Compound; Space group; System; Functional; Result; measured
zinc-blende InSb; F-43m; (110) surface; r2SCAN+rVV10; γ_surf 0.6 J/m^2; -
Ti8O13; R-3; (11-23) surface; r2SCAN+rVV10; E_vac − E_VBM 3.7 eV; -
CaMg7Cd24Te32 (010); No. 42; -; r2SCAN; γ_surf 0.3 J/m^2; -
Na2Ca3Al2F14; No. 199; -; r2SCAN+rVV10, with faces that a learned potential relaxed and DFT didn't; E_f (5 nm NP, from slabs relaxed by MLIP, not DFT) -3.855 eV per atom; -
SrTi7Co16Ge8; No. 225; -; r2SCAN; net spin moment 0.4 μ_B/atom; -
kotulskite (palladium monotelluride); -; (10-10) facet; r2SCAN; r2SCAN energy change on adsorption of H2S without dissociation -0.13 eV; -
Ni6GeO8 (211); No. 225; -; r2SCAN+U; γ_surf 2.0 J/m^2; -
GeC6P2H18Cl4 (001); No. 14; -; r2SCAN+rVV10; γ_surf 0.1 J/m^2; -
m-lanthanum orthovanadate (130); -; -; r2SCAN; γ_surf 0.7 J/m^2; -
beta-Al2TiO5; Cmcm; -; HSE06; E_form -3.2 eV per atom; formation enthalpy -2625.5 kJ/mol (298 K)
La7GaNb24O72; No. 1; -; PBEsol; "density 5.10 g/cm^3; energy relative to the most stable decomposition products 29 meV per atom"; -
Ca2V3O8; No. 12; -; HSE06; theoretical direct gap Eg^dir 2.66 eV; -